Computed values

compound  system  method  remark  result
amorphous Ga-Zn mixed oxide with a molar Ga-to-Zn ratio of 1:5  O atom (bonded to 4 Zn at 1.94 to 2.06 Å), quenched structure 6, no defects  LAK on r2SCAN geometries  such values missed their lab check; a learned potential made the glass  quadrupole coupling C_Q of ¹⁷O 2.43 MHz
amorphous In-Ga mixed oxide with a molar In-to-Ga ratio of 1:1  O atom (bonded to 3 Ga; 2.84 Å from the defect) at an O vacancy (charge +2; the missing O was bonded to 1 In and 2 Ga; nearest metals Ga at 2.1 Å, In at 2.3 Å, Ga at 2.4 Å, Ga at 3.0 Å and In at 3.5 Å)  HSE06 on r2SCAN geometries  such values missed their lab check; a learned potential made the glass  quadrupole coupling C_Q of ¹⁷O 5.23 MHz
amorphous Ga-Zn mixed oxide with a molar Ga-to-Zn ratio of 2:1  O atom (bonded to 2 Ga and 2 Zn; 2.71 Å from the defect) at interstitial H (charge -1; as H on metal; nearest metals Ga at 1.6 Å, Zn at 2.5 Å, Zn at 3.0 Å, Zn at 3.1 Å and Zn at 3.2 Å)  r2SCAN meta-GGA  such values missed their lab check; a learned potential made the glass; usually not the lowest form at this charge  quadrupole coupling C_Q of ¹⁷O 2.65 MHz; field-gradient asymmetry η 0.31
amorphous In-Zn mixed oxide with a molar In-to-Zn ratio of 1:2  O atom (bonded to 4 Zn; 3.05 Å from the defect) at an O vacancy with two H 4.1 and 4.2 Å away (charge 0; as two H on metals; the missing O was bonded to 4 In; the metals nearest to the vacant site are In at 2.3 Å, In at 2.6 Å, In at 2.6 Å, In at 2.8 Å and Zn at 3.0 Å)  r2SCAN meta-GGA  such values missed their lab check; a learned potential made the glass  quadrupole coupling C_Q of ¹⁷O 2.68 MHz; field-gradient asymmetry η 0.46
amorphous In-Zn mixed oxide with a molar In-to-Zn ratio of 5:1  O atom (bonded to 4 In; to 3 In without the defect; 3.03 Å from the defect) at an O vacancy (charge +2; the missing O was bonded to 3 In; nearest metals In at 1.9 Å, In at 2.0 Å, In at 2.2 Å, In at 3.7 Å and In at 3.9 Å)  LAK on r2SCAN geometries  such values missed their lab check; a learned potential made the glass  quadrupole coupling C_Q of ¹⁷O 1.48 MHz
amorphous Ga-Zn oxide (Ga:Zn = 5:1)  O atom (bonded to 3 Ga; 3.50 Å from the defect) at an O vacancy (charge 0; the missing O was bonded to 3 Ga; nearest metals Ga at 1.5 Å, Ga at 1.7 Å, Ga at 2.9 Å, Ga at 3.0 Å and Zn at 3.5 Å)  HSE06 on r2SCAN geometries  such values missed their lab check; a learned potential made the glass  quadrupole coupling C_Q of ¹⁷O 6.88 MHz
amorphous In-Zn mixed oxide with a molar In-to-Zn ratio of 1:3  O atom (bonded to 3 In and 1 Zn at 2.04 to 2.25 Å), quenched structure 6, no defects  LAK on r2SCAN geometries  such values missed their lab check; a learned potential made the glass  quadrupole coupling C_Q of ¹⁷O 2.16 MHz
amorphous In-Ga mixed oxide with a molar In-to-Ga ratio of 1:5  O atom (bonded to 1 In and 2 Ga at 1.83 to 2.07 Å), quenched structure 5, no defects  r2SCAN with semicore states  such values missed their lab check; a learned potential made the glass  quadrupole coupling C_Q of ¹⁷O 5.49 MHz
amorphous 1:1:4 indium-gallium-zinc oxide  O atom (bonded to 2 In and 2 Zn; 3.92 Å from the defect) at an O vacancy with one H 3.8 Å away (charge -1; as H on metal; the missing O was bonded to 1 In, 1 Ga and 2 Zn; the metals nearest to the vacant site are Zn at 1.6 Å, In at 1.6 Å, Zn at 2.1 Å, Zn at 2.4 Å and Ga at 2.9 Å)  HSE06 on r2SCAN geometries  such values missed their lab check; a learned potential made the glass; it may ionize in a larger cell; metals trap two of the electrons, and in HSE06 such forms are almost never as stable as charge +1  quadrupole coupling C_Q of ¹⁷O -4.29 MHz
amorphous 2:1:3 indium-gallium-zinc oxide  O atom (bonded to 2 In and 1 Zn; 3.69 Å from the defect) at interstitial H (charge -1; as a hydroxyl; nearest metals Ga at 2.3 Å, Zn at 2.6 Å, Ga at 2.6 Å, In at 2.8 Å and In at 2.8 Å)  LAK on r2SCAN geometries  such values missed their lab check; a learned potential made the glass; metals trap two of the electrons, and in HSE06 such forms are almost never as stable as charge +1; includes a lasting rearrangement of the glass  quadrupole coupling C_Q of ¹⁷O 3.96 MHz
amorphous In-Ga mixed oxide with a molar In-to-Ga ratio of 3:1  O atom (bonded to 2 In and 1 Ga at 1.85 to 2.25 Å), quenched structure 8, no defects  r2SCAN with semicore states  such values missed their lab check; a learned potential made the glass  quadrupole coupling C_Q of ¹⁷O -3.02 MHz
amorphous 3:2:1 indium-gallium-zinc oxide  O atom (bonded to 2 In, 1 Ga and 1 Zn; 3.19 Å from the defect) at an O vacancy (charge 0; the missing O was bonded to 1 In, 2 Ga and 1 Zn; nearest metals Ga at 1.8 Å, In at 1.8 Å, Zn at 2.5 Å, Ga at 2.5 Å and Ga at 3.5 Å)  HSE06 on r2SCAN geometries  such values missed their lab check; a learned potential made the glass  quadrupole coupling C_Q of ¹⁷O 2.57 MHz
amorphous 3:1:1 indium-gallium-zinc oxide  O atom (bonded to 1 In and 2 Zn; 3.55 Å from the defect) at interstitial H (charge -1; as a hydroxyl; nearest metals Zn at 2.4 Å, Zn at 2.7 Å, In at 2.7 Å, In at 2.9 Å and In at 2.9 Å)  LAK on r2SCAN geometries  such values missed their lab check; a learned potential made the glass; metals trap two of the electrons, and in HSE06 such forms are almost never as stable as charge +1; includes a lasting rearrangement of the glass  quadrupole coupling C_Q of ¹⁷O 4.16 MHz
amorphous In-Zn mixed oxide with a molar In-to-Zn ratio of 1:5  O atom (bonded to 4 Zn at 1.96 to 2.08 Å), quenched structure 3, no defects  r2SCAN with semicore states  such values missed their lab check; a learned potential made the glass  quadrupole coupling C_Q of ¹⁷O -3.22 MHz
amorphous 5:1:6 indium-gallium-zinc oxide  O atom (bonded to 1 In and 3 Zn; 3.27 Å from the defect) at an O vacancy (charge +2; the missing O was bonded to 1 In and 3 Zn; nearest metals Zn at 2.2 Å, In at 2.3 Å, Zn at 2.3 Å, Zn at 2.9 Å and Zn at 3.7 Å)  HSE06 on r2SCAN geometries  such values missed their lab check; a learned potential made the glass; includes a lasting rearrangement of the glass  quadrupole coupling C_Q of ¹⁷O -2.39 MHz
amorphous In-Ga mixed oxide with a molar In-to-Ga ratio of 1:2  O atom (bonded to 1 In and 2 Ga at 1.84 to 2.15 Å) (the lower in coupling of 2 such), quenched structure 7, no defects  r2SCAN with semicore states  such values missed their lab check; a learned potential made the glass  quadrupole coupling C_Q of ¹⁷O 4.92 MHz